We ran r2SCAN+U on Mn2(SO4)3 (#148) and found that its nearest neighbours (S–O) is 1.45 Å and its nearest neighbours (Mn–O) is 1.89 Å.

When Sc2NiAu3 (#99) is calculated with r²SCAN, the states at the Fermi level is 0.48 per eV per atom.

We ran r²SCAN on La4Pd2Ga5 (#10) and found that its formation energy is -0.67 eV/atom.

When Rb2BiMoO4(PO4) (#73) is calculated with r²SCAN, the hole mass (along a) is 0.82 m_e and the hole mass (along b) is 12 m_e.

When RbTlMnBr4 (P21/m) is calculated with r2SCAN+U+rVV10, the nearest neighbours (Mn–Br) is 2.48 Å, the nearest neighbours (Tl–Br) is 3.28 Å and the nearest neighbours (Rb–Br) is 3.37 Å.

We ran r2SCAN+rVV10 on C11H14OS (#2) and found that its elastic constant (C44) is 5.9 GPa, its elastic constant (C55) is 1.9 GPa, its elastic constant (C66) is 1.3 GPa, its elastic constant (C14) is -0.9 GPa, its elastic constant (C15) is -0.9 GPa and its elastic constant (C16) is 0.4 GPa.

We ran r²SCAN on Y2Au3Ga6 (#189) and found that its formation energy is -0.58 eV/atom.

We ran r²SCAN on LuTaO4 (I41/a) (remark: elastically unstable) and found that its elastic constant (C11) is 290 GPa, its elastic constant (C12) is 142 GPa, its elastic constant (C13) is 74.1 GPa, its elastic constant (C33) is 242 GPa, its elastic constant (C44) is 32.8 GPa and its elastic constant (C66) is -30.8 GPa.

We ran r²SCAN on Ba3Au2In4 (#12) and found that its states at the Fermi level is 0.64 per eV per atom.

We ran r²SCAN on TaWMo (#42) and found that its reflectance (450 nm) is 56 %, its reflectance (550 nm) is 55 %, its reflectance (633 nm) is 60 % and its reflectance (650 nm) is 60 %.

When Ti5Pt4Au (#123) is calculated with r²SCAN, the electrons per atom (filled shells, Ti 3d) is 2.9, the band centre from the Fermi level (filled shells, Ti 3d) is -2.08 eV, the electrons per atom (filled shells, Pt 5d) is 8.9, the band centre from the Fermi level (filled shells, Pt 5d) is -4.21 eV, the electrons per atom (filled shells, Au 5d) is 9.6 and the band centre from the Fermi level (filled shells, Au 5d) is -5.30 eV.

When TlGaAl2Cl8 (#164) is calculated with HSE06, the theoretical least direct gap is 5.39 eV, the theoretical band gap with spin-orbit coupling is 5.14 eV and the theoretical least direct gap with spin-orbit coupling is 5.26 eV.

When La2Au2Zn15 (#166) is calculated with r²SCAN, the states at the Fermi level per eV per atom of its element (La 5d) is 0.92, the states at the Fermi level per eV per atom of its element (La 4f) is 0.10, the states at the Fermi level per eV per atom of its element (Au 5d) is 0.057 and the states at the Fermi level per eV per atom of its element (Zn 3d) is 0.007.

We ran r²SCAN on RuAl6Ge2 (#189) and found that its shear modulus is 45.2 GPa, its Young's modulus is 117 GPa, its Poisson ratio is 0.30, its density is 4.59 g/cm³, its hydrostatic bulk modulus is 94.7 GPa and its universal anisotropy index is 0.10.

When MgCoIrSn (#216) is calculated with r²SCAN, the net magnetic moment is 0.00 μB/atom.

When Sc8Ge3PS4 (#166) is calculated with r²SCAN, the interband ε2 (3 eV) is 9.5 and the interband ε2 (5 eV) is 6.8.

When KZrVF7 (#52) is calculated with r2SCAN+U, the electrons per atom (filled shells, F 2p) is 5.6 and the band centre from the valence band top (filled shells, F 2p) is -6.23 eV.

When LaZnCl5 (#15) is calculated with r2SCAN+rVV10, the volume is 31.1 Å³/atom.

We ran r²SCAN on Rb6ZrF12 (#148) and found that its states at the Fermi level per eV per atom of its element (Zr 4d) is 0.00 and its states at the Fermi level per eV per atom of its element (F 2p) is 1.18.

When Rb2Y2TiSe6 (#12) is calculated with r2SCAN+rVV10, the electrons per atom (filled shells, Rb 4p) is 6.0, the band centre from the valence band top (filled shells, Rb 4p) is -10.84 eV, the electrons per atom (filled shells, Y 4d) is 1.8, the electrons per atom (filled shells, Ti 3d) is 2.5, the band centre from the valence band top (filled shells, Ti 3d) is -2.45 eV and the electrons per atom (filled shells, Se 4p) is 4.8.

When Ti2ZnC (P63/mmc) is calculated with r²SCAN, the interband ε2 (3 eV) is 13 and the interband ε2 (5 eV) is 9.8.

We ran r²SCAN on MgRh2B (#51) and found that its volume is 12.9 Å³/atom.

We ran r²SCAN on Ca2Ag3GaGe4 (#115) and found that its electrons per atom (filled shells, Ag 4d) is 9.8, its band centre from the Fermi level (filled shells, Ag 4d) is -5.54 eV, its electrons per atom (filled shells, Ga 4s) is 1.1, its band centre from the Fermi level (filled shells, Ga 4s) is -7.12 eV, its electrons per atom (filled shells, Ga 4p) is 2.2 and its band centre from the Fermi level (filled shells, Ga 4p) is -4.44 eV.

When NaHgScBr6 (#163) is calculated with r2SCAN+rVV10, the volume is 29.5 Å³/atom.